amorphous SiO2 with 4.1 OH per nm², reaction O-H* + MoO2Cl2 → O-MoO2Cl* + HCl at a full inhibitor layer of acetylacetone (enol) (bound by Hacac → C5H7O2* + H*; 0.7 per nm²), 1.45 nm² cell
functional: r2SCAN+rVV10
remark: one patch of a glass that a learned potential made; the slab has a lower form
Bader charge of the reacting H atom at the transition state: 0.50 e
Bader charge of the reacting Mo atom at the transition state: 2.62 e
Bader charge of the reacting Cl atom at the transition state: -0.54 e

β-Si3N4(0001) substrate with reactive-site densities of 6.0 NH2/nm² and 6.0 NH/nm², reaction N-H* + N-Hf(NH2)3* → (N)2Hf(NH2)2* + NH3 (condensation; following N-H* + HfCl4 → N-HfCl3* + HCl and then N-HfCl3* + NH3 → N-HfCl2(NH2)* + HCl and then N-HfCl2(NH2)* + NH3 → N-HfCl(NH2)2* + HCl and then N-HfCl(NH2)2* + NH3 → N-Hf(NH2)3* + HCl; the grafted Hf is bonded to one N and two NH2 of the surface), in-plane supercell area 1.50 nm²
functional: r2SCAN+rVV10
Bader charge of the reacting H atom at the transition state: 0.50 e
Bader charge of the reacting Hf atom at the transition state: 2.58 e

hydroxylated monoclinic-phase HfO2 (001), bridging OH site density 7.6 per nm², reaction O-H* + AlMe2Cl → O-AlMeCl* + CH4 (first ligand exchange), in-plane supercell area 1.06 nm²
functional: r2SCAN+rVV10
Bader charge of the reacting H atom at the transition state: 0.47 e
Bader charge of the reacting Al atom at the transition state: 2.49 e
Bader charge of the reacting C atom at the transition state: -0.63 e

hydroxylated monoclinic ZrO2(-111), with 4.5 bridging OH per nm², reaction C5H7O2* + H2O → Hacac + OH* at a full inhibitor layer of acetylacetone (enol) (bound by Hacac + OH* → C5H7O2* + H2O; 3.0 per nm²), 1.33 nm² cell
functional: r2SCAN+rVV10
Bader charge of the reacting H atom at the transition state: 0.63 e